{"compound": "GaInZnO₄", "space_group": "R3m, rhombohedral", "system": "As replacing O, ordered structure, O site coordinated by 1 Ga and 3 Zn, neutral charge state, 1 unpaired electron, defect concentration 1×10²⁰ cm⁻³", "method": "HSE06 (partly with r2SCAN force constants) + T-matrix and Boltzmann transport", "remark": "the same calculation in r2SCAN missed its lab check; leaves out scattering by the defect's spin or reorientation; the real, disordered material conducts heat much less well", "mean phonon-defect scattering rate from the mass change alone (0.5 THz) [ns⁻¹]": 0.0040, "mean phonon-defect scattering rate from the mass change alone (1 THz) [ns⁻¹]": 0.069, "mean phonon-defect scattering rate from the mass change alone (1.5 THz) [ns⁻¹]": 0.41, "mean phonon-defect scattering rate from the mass change alone (2 THz) [ns⁻¹]": 1.5, "mean phonon-defect scattering rate from the mass change alone (3 THz) [ns⁻¹]": 8.6, "mean phonon-defect scattering rate from the mass change alone (4 THz) [ns⁻¹]": 24}
{"compound": "MgO", "space_group": "Fm-3m", "system": "Ti on Mg's site, charge +1, 1 unpaired electron, no free-carrier scattering, 1e20 defects/cm³", "method": "PBEsol (partly with r2SCAN force constants) + T-matrix and Boltzmann transport", "remark": "the same calculation in r2SCAN missed its lab check on dopants that give free carriers; leaves out scattering by the defect's spin or reorientation; sensitive to a small gap between the defect's levels", "mean phonon-defect scattering rate from the mass change alone (2 THz) [ns⁻¹]": 0.11, "mean phonon-defect scattering rate from the mass change alone (3 THz) [ns⁻¹]": 0.68, "mean phonon-defect scattering rate from the mass change alone (4 THz) [ns⁻¹]": 3.2, "mean phonon-defect scattering rate from the mass change alone (6 THz) [ns⁻¹]": 61, "mean phonon-defect scattering rate from the mass change alone (8 THz) [ns⁻¹]": 40, "mean phonon-defect scattering rate from the mass change alone (12 THz) [ns⁻¹]": 15}
{"compound": "monoclinic HfO2", "space_group": "P21/c", "system": "Se on O's site, threefold O site, neutral, Se relaxed off the site, 1e20 defects/cm³", "method": "PBEsol (partly with r2SCAN force constants) + T-matrix and Boltzmann transport", "remark": "the same calculation in r2SCAN missed its lab check; the host's anharmonic force constants fit less well than usual", "mean phonon-defect scattering rate from the mass change alone (1.5 THz) [ns⁻¹]": 0.22, "mean phonon-defect scattering rate from the mass change alone (2 THz) [ns⁻¹]": 1.0, "mean phonon-defect scattering rate from the mass change alone (3 THz) [ns⁻¹]": 21, "mean phonon-defect scattering rate from the mass change alone (4 THz) [ns⁻¹]": 12, "mean phonon-defect scattering rate from the mass change alone (6 THz) [ns⁻¹]": 27, "mean phonon-defect scattering rate from the mass change alone (8 THz) [ns⁻¹]": 46}
{"compound": "zinc blende AlAs", "system": "Cr replacing Al, q = -1, S = 4/2, without phonon–carrier scattering, n_def = 1×10²⁰ cm⁻³", "method": "r2SCAN + T-matrix and Boltzmann transport", "remark": "this method missed its lab check on dopants that give free carriers; leaves out scattering by the defect's spin or reorientation", "mean phonon-defect scattering rate from the mass change alone (0.5 THz) [ns⁻¹]": 0.0018, "mean phonon-defect scattering rate from the mass change alone (1 THz) [ns⁻¹]": 0.033, "mean phonon-defect scattering rate from the mass change alone (1.5 THz) [ns⁻¹]": 0.22, "mean phonon-defect scattering rate from the mass change alone (2 THz) [ns⁻¹]": 1.2, "mean phonon-defect scattering rate from the mass change alone (3 THz) [ns⁻¹]": 9.7, "mean phonon-defect scattering rate from the mass change alone (4 THz) [ns⁻¹]": 6.1}
{"compound": "wurtzite GaN", "space_group": "P63mc", "system": "Cu on Ga's site, neutral, 2 unpaired electrons, 1e20 defects/cm³", "method": "HSE06 (partly with r2SCAN force constants) + T-matrix and Boltzmann transport", "remark": "the same calculation in r2SCAN missed its lab check; leaves out scattering by the defect's spin or reorientation; rough, as its electronic state depends on the k-points", "mean phonon-defect scattering rate from the mass change alone (1 THz) [ns⁻¹]": 0.00034, "mean phonon-defect scattering rate from the mass change alone (1.5 THz) [ns⁻¹]": 0.0018, "mean phonon-defect scattering rate from the mass change alone (2 THz) [ns⁻¹]": 0.0059, "mean phonon-defect scattering rate from the mass change alone (3 THz) [ns⁻¹]": 0.036, "mean phonon-defect scattering rate from the mass change alone (4 THz) [ns⁻¹]": 0.18, "mean phonon-defect scattering rate from the mass change alone (6 THz) [ns⁻¹]": 1.2}
{"compound": "4H-SiC", "space_group": "P6₃mc, hexagonal", "system": "La replacing C, 4H, hexagonal C site, q=+2, 1 unpaired e⁻, La displaced from the lattice site, 1·10²⁰ defects per cm³, free-carrier scattering neglected", "method": "HSE06 (partly with r2SCAN force constants) + T-matrix and Boltzmann transport", "remark": "the same calculation in r2SCAN missed its lab check on dopants that give free carriers; leaves out scattering by the defect's spin or reorientation; from a small supercell, whose images affect the defect strongly", "mean phonon-defect scattering rate from the mass change alone (2 THz) [ns⁻¹]": 2.0, "mean phonon-defect scattering rate from the mass change alone (3 THz) [ns⁻¹]": 18, "mean phonon-defect scattering rate from the mass change alone (4 THz) [ns⁻¹]": 170, "mean phonon-defect scattering rate from the mass change alone (6 THz) [ns⁻¹]": 220, "mean phonon-defect scattering rate from the mass change alone (8 THz) [ns⁻¹]": 73, "mean phonon-defect scattering rate from the mass change alone (12 THz) [ns⁻¹]": 77}
{"compound": "zinc blende GeSi", "system": "Co replacing Si, ordered model, charge q = 0, spin moment 1 μ_B per defect, n_def = 1×10²⁰ cm⁻³", "method": "r2SCAN + T-matrix and Boltzmann transport", "remark": "this method missed its lab check; leaves out scattering by the defect's spin or reorientation; rough, as its electronic state depends on the k-points; the real, disordered material conducts heat much less well", "mean phonon-defect scattering rate from the mass change alone (0.5 THz) [ns⁻¹]": 0.0018, "mean phonon-defect scattering rate from the mass change alone (1 THz) [ns⁻¹]": 0.031, "mean phonon-defect scattering rate from the mass change alone (1.5 THz) [ns⁻¹]": 0.19, "mean phonon-defect scattering rate from the mass change alone (2 THz) [ns⁻¹]": 0.95, "mean phonon-defect scattering rate from the mass change alone (3 THz) [ns⁻¹]": 11, "mean phonon-defect scattering rate from the mass change alone (4 THz) [ns⁻¹]": 6.4}
{"compound": "cubic BAs", "system": "Na replacing B, defect charge -2, off-center Na resembling an interstitial next to a vacancy, scattering by free carriers excluded, 1e20 defects per cm³", "method": "HSE06 (partly with r2SCAN force constants) + T-matrix and Boltzmann transport", "remark": "the same calculation in r2SCAN missed its lab check on dopants that give free carriers; from a small supercell, whose images affect the defect strongly; rough, as a distortion around the defect is nearly unstable", "mean phonon-defect scattering rate from the mass change alone (1.5 THz) [ns⁻¹]": 0.0058, "mean phonon-defect scattering rate from the mass change alone (2 THz) [ns⁻¹]": 0.019, "mean phonon-defect scattering rate from the mass change alone (3 THz) [ns⁻¹]": 0.12, "mean phonon-defect scattering rate from the mass change alone (4 THz) [ns⁻¹]": 0.59, "mean phonon-defect scattering rate from the mass change alone (6 THz) [ns⁻¹]": 1.7, "mean phonon-defect scattering rate from the mass change alone (8 THz) [ns⁻¹]": 0.42}